Calculated properties

crystal & symmetry & case & method & remark & bulk modulus [GPa] \\
\hline
TlOCl & Pmmn & - & rev-vdW-DF2 & - & 29 \\
tetragonal GaMn3 & - & - & PBEsol & not the ground state & 197 \\
Mo2Se8SnW & P3m1, #156 & - & r2SCAN+D3(BJ) & - & 44 \\
C4NV5 & R-3m, #166 & - & r²SCAN & - & 322 \\
GaInMgS4 & R3m, #160 & - & PBEsol & - & 72 \\
FrKNaSb & P-3m1, #164 & at the lattice parameters of FrRbNaSb & PBEsol & - & 8 \\
CoNi2Pd2 & I4mm, #107 & - & EAM (force field) & - & 160 \\
AuPSr2 & R3m, #160 & at the lattice parameters of Ba2AuP & HSE06 & - & 14 \\